Simulation summary

compound, symmetry, system, theory, remark, result, measured
monoclinic Pd5Hg, #12, -, r2SCAN, -, a-axis lattice constant 4.875 Å; b lattice parameter 8.412 Å; c-axis lattice parameter 4.882 Å; density 12.90 g/cc; mean NN distance 2.790 Å; mean separation ⟨d⟩ between mercury and its 12 closest neighbors 2.816 Å, -
tetragonal Hf4RhZn, #123, "+3% biaxial strain in the (001) plane, other dimensions held", r2SCAN, -, calculated Eg 0.0 eV, -
orthorhombic MgHfZnGa, #47, on the lattice of MgTiZnGa, HSE06, -, electronic density of states near the Fermi level (within about 0.2 eV) 0.241 states/eV per atom; average Fermi velocity 7.784 10⁵ m/s, -
rhombohedral SrCa3S4, #166, -, r2SCAN, -, static relative permittivity 11, -
cubic TaNi2Al, #225, +1% biaxial strain in the (001) plane, WC, -, V/N 13 Å³/atom, -
trigonal Sn2SSeTe2, #156, "+2% biaxial strain in the (0001) plane, other dimensions held", rVV10, doubtful: it relaxed to a cell whose proportions differ from the given one's by over 8%, electronic density of states near the Fermi level (within about 0.2 eV) 0.435 states/eV per atom; elastic strain energy 6.951 meV per atom; mean biaxial stress (tension positive) 1.908 GPa, -
tetragonal PtS (platinum(II) sulfide), #84, -4.5% uniaxial strain along [110], MS-PBEl, -, calculated Eg 0.2 eV, "unstrained PtS (tetragonal, B17, P42/mmc): optical gap = 0.8 eV (polycrystal)"
tetragonal MgAg2GeS4, #82, -, LAK, -, calculated Eg 2.1 eV, -
TiTaAl6, C2/m, -, PET-OMAD-S (machine-learned potential), -, V/N 16 Å³/atom, -
monoclinic Lu2HfZrN2O4, #5, -, r2SCAN, -, V/N 13 Å³/atom, -
monoclinic HfTa2TiN2, #6, -, MS1, doubtful: it includes the strain energy of another functional's geometry, formation energy per atom -1.1 eV/atom, -
3R-YCuO2, -, "+2% uniaxial strain along [11-20], other dimensions held", r2SCAN, -, calculated Eg 2.9 eV, unstrained YCuO2 (phase not stated): optical gap = 3.5 eV
orthorhombic Sr4SSe3, #47, -, PBEsol, -, formation energy per atom -2.1 eV/atom, -
ZnN6, C2, -, PBEsol, -, mean clamped-ion dielectric constant 3.070; static refractive index n(0) averaged over directions 1.752, -
cubic HfTiAl4, #216, -, PBEsol, -, V/N 16 Å³/atom, -
tetragonal ZrCdGa2, #123, -, PBEsol, -, "C13 66.43 GPa; C33 188.6 GPa; C44 52.19 GPa; Poisson's ratio (Hill) 0.273; longitudinal sound velocity vl (polycrystalline) 4.739 km/s; speed of sound (shear waves, polycrystal) 2.647 km/s", -
Cr4IrRh3, I4/mmm, -, PBEsol, -, V/N 13 Å³/atom, -
orthorhombic CsLuInF7, #38, -, r2SCAN, doubtful, directional harmonic mean hole mass ⟨1/mh*⟩⁻¹ 6.153 m0, -
orthorhombic PtTiCu2, #65, -, PET-OMat-S (machine-learned potential), -, formation energy per atom -0.2 eV/atom, -
nine-layer rhombohedral barium ruthenate, -, +0.8% uniaxial strain along [0001], r2SCAN, -, lowest zone-centre optic mode frequency (negative when imaginary) 65.34 1/cm, -
Ti2InB2, Cmmm, -, AM05, -, V/N 12 Å³/atom, -
trigonal InGa3P3Sb, #156, +1.6% biaxial strain in the (11-20) plane, optPBE-vdW, -, calculated Eg 0.0 eV, -
GaAl5N5P, P3m1, +1% biaxial strain in the (0001) plane, HSE06, -, calculated Eg 0.0 eV, -
rhombohedral RuAlCl6, #166, +2% uniaxial strain along [0001], PBEsol+SOC, not the ground state, total magnetic moment per atom 0.0 μB per atom, -